DFT results

With DFT-r2SCAN, we obtain for the (001) surface plane of Ba4Bi3O10 (space group I4/mmm) (top layer O, then Ba) a work function of 2.47 eV. Calculations on the (110) surface plane of Nb5Sb4 (space group I4/m) (top layer Sb, then Nb) with DFT-r2SCAN yield a work function of 4.18 eV. With DFT-r2SCAN, we obtain for the (0001) surface plane of MnCo3Ga2 (space group P-3m1) (top layer a half-occupied layer of Ga, then Co and Ga) a work function of 4.61 eV. Calculations on the (131) surface plane of PrNiGe2 (space group Cmcm) (top layer Ni, then Ge) with DFT-r2SCAN yield a work function of 3.86 eV.